Simulation summary

According to DFT (PBE), Li5BiO (space group F-43m) has a theoretical lowest direct bandgap of 0.220 eV.

According to PET-OMAD-S (machine-learned potential), hexagonal GePd<sub>6</sub>Si<sub>2</sub> (space group P-6, hexagonal) (at 9 gigapascals) has an atomic volume of 13.5 Å³ per atom.

According to DFT (PBE), tetragonal Fe<sub>3</sub>Ni<sub>2</sub>Pt (space group P4/mmm, tetragonal) has a formation energy from the elements of -0.09 eV atom⁻¹.

At the WC level, orthorhombic Ge<sub>2</sub>Si<sub>4</sub>Ta<sub>3</sub> (space group Fmm2, orthorhombic) shows an electronic density of states near the Fermi level (within about 0.2 eV) of 0.271 states/eV per atom.

According to optB88-vdW, monoclinic Bi<sub>2</sub>In<sub>2</sub>Ni<sub>3</sub> (space group C2/m, monoclinic) (+1.5% (100) biaxial strain) has an atomic volume of 21.1 Å³ per atom.

At the DFT (PBE) level, tetragonal Mn<sub>3</sub>Sn (space group I4/mmm, tetragonal) (+1.2% (001) biaxial strain) shows a magnetization M of 0.24 μ_B/atom.

At the DFT (PBE) level, hexagonal AgLaZn (space group P-6m2, hexagonal) (under uniaxial strain of +2% in the [11-20] direction, other dimensions fixed) shows a mean distance to the closest neighbouring atom of 2.928 Å, a shortest bond length from La to its first coordination sphere of 3.297 Å and a longest La–X distance (X = first-shell neighbor) of 3.682 Å.

At the DFT (PBEsol) level, tetragonal CdIn<sub>2</sub>Se<sub>4</sub> (space group I-42m, tetragonal) (+1.2% (001) biaxial strain) shows a strain perpendicular to the (001) plane of -1.371 %.